Simulation summary

δ-WN, Zr substituting for W, 1 in every 18 substituted by r²SCAN+SOC → density of states within about 0.4 eV of the Fermi energy 0.494 states/eV per atom
cubic CuRhV$_{6}$ (space group Pm$\bar{3}$, cubic), neutral Cu vacancy defect, periodic cell with 32 atoms by r²SCAN → density of states within about 0.4 eV of the Fermi energy 1.037 states/eV per atom
rhombohedral Ga$_{3}$Rh$_{4}$Sc (space group R$\bar{3}$m, rhombohedral), neutral Sc vacancy defect, periodic cell with 32 atoms by HSE → density of states within about 0.4 eV of the Fermi energy 0.157 states/eV per atom
cubic CdNi$_{4}$Sc (space group F$\bar{4}$3m, cubic), Co substituting for Ni, 1 in every 16 substituted by r²SCAN → density of states within about 0.4 eV of the Fermi energy 0.735 states/eV per atom, spin polarisation of the electronic states near the Fermi level -22.52 %, net spin magnetic moment per cell 3.587 μB
tetragonal PdMoTi$_{2}$ (space group P4/mmm, tetragonal) by MS-PBEl → density of states within about 0.4 eV of the Fermi energy 0.729 states/eV per atom
Zr3TiWSi3 (space group P-6c2), Sc substituting for Zr, 1 in 12 by GGA-PBEsol → density of states within about 0.4 eV of the Fermi energy 0.575 states/eV per atom
La3Cu4P4 (space group Immm), neutral P vacancy (5-fold site), 33-atom cell by r²SCAN → density of states within about 0.4 eV of the Fermi energy 0.405 states/eV per atom
Hf3WAl8 (space group R3m) by r²SCAN → density of states within about 0.4 eV of the Fermi energy 0.454 states/eV per atom
In3Te4 (space group R-3m), Sn substituting for In (site 1 of 2), 1 in 12 by HSE06+D3(BJ) (remark: doubtful) → density of states within about 0.4 eV of the Fermi energy 0.182 states/eV per atom
La2Cu3ZnAl4 (space group P-4m2) by r²SCAN+rVV10+SOC → density of states within about 0.4 eV of the Fermi energy 0.532 states/eV per atom
PtZn3 (space group C2/m), neutral Zn vacancy (site 2 of 3), 32-atom cell by BEEF-vdW → density of states within about 0.4 eV of the Fermi energy 0.308 states/eV per atom
La2Rh3Zn (space group P63/mmc) by r²SCAN → density of states within about 0.4 eV of the Fermi energy 0.561 states/eV per atom
hexagonal AlLaGe (space group P$\bar{6}$m2, hexagonal) by r²SCAN → density of states within about 0.4 eV of the Fermi energy 0.264 states/eV per atom
TiNbRuAl5 (space group P4/mmm) by PBEsol+SOC → density of states within about 0.4 eV of the Fermi energy 0.651 states/eV per atom
trigonal Sn$_{2}$In$_{7}$ (space group P$\bar{3}$1m, trigonal), Pb substituting for Sn, 1 in every 6 substituted by r²SCAN → density of states within about 0.4 eV of the Fermi energy 0.456 states/eV per atom
SrCa2LaIr (space group P2/m) by WC → density of states within about 0.4 eV of the Fermi energy 0.757 states/eV per atom
orthorhombic Sn$_{2}$MnSbO$_{8}$ (space group Cmmm, orthorhombic), neutral Sb on the Sn site, periodic cell with 24 atoms by SCAN → density of states within about 0.4 eV of the Fermi energy 0.091 states/eV per atom, spin polarisation of the electronic states near the Fermi level 89.11 %, net spin magnetic moment per cell 8.977 μB, highest spin moment of any atom 4.168 μB
cubic Co$_{2}$MnTa (space group Fm$\bar{3}$m, cubic) by GGA-PBEsol → density of states within about 0.4 eV of the Fermi energy 0.761 states/eV per atom, spin polarisation of the electronic states near the Fermi level 17.37 %, highest spin moment of any atom 3.267 μB
MoNi2Si3 (space group Pmc21) by WC → density of states within about 0.4 eV of the Fermi energy 0.275 states/eV per atom
Nb2AlC MAX phase (space group P63/mmc), Re substituting for Al, 1 in 8 by GGA-PBEsol → density of states within about 0.4 eV of the Fermi energy 0.439 states/eV per atom
tetragonal PdRh$_{3}$Sr$_{2}$Ge$_{4}$ (space group P$\bar{4}$m2, tetragonal), neutral interstitial H atom, periodic cell with 30 atoms by HSE → density of states within about 0.4 eV of the Fermi energy 0.483 states/eV per atom
rhombohedral Hf$_{2}$GeSb (space group R3m, rhombohedral), neutral Ge vacancy defect, periodic cell with 28 atoms by BEEF-vdW → density of states within about 0.4 eV of the Fermi energy 0.529 states/eV per atom
tetragonal Al$_{2}$NiNb (space group P4/mmm, tetragonal) by GGA-PBEsol → density of states within about 0.4 eV of the Fermi energy 0.413 states/eV per atom
trigonal NbTaTi (space group P3m1, trigonal), neutral Ta on the Nb site, periodic cell with 27 atoms by GGA-PBEsol → density of states within about 0.4 eV of the Fermi energy 1.441 states/eV per atom